formula; case; functional; remark; initial-state Ga 1s binding-energy shift (relative to its element's mean in the defect-free film) [eV]; initial-state Ga 1s binding-energy shift (relative to the same atom without the defect) [eV]
low-density non-crystalline InGaZnO4 (mass density 5.53 g/cm³); "Ga atom (bonded to 4 O; 3.58 Å from the defect) at an O vacancy (charge +2; the missing O was bonded to 1 In, 1 Ga and 1 Zn; nearest metals Ga at 2.0 Å, Zn at 2.1 Å, In at 2.3 Å, Ga at 2.6 Å and Ga at 3.3 Å)"; r2SCAN; "not checked against measurements; a learned potential made the glass; includes a lasting rearrangement of the glass; without the cell's charged background, about 0.2 eV higher per unit of positive charge; with the core hole its sign may differ"; 0.56; 0.12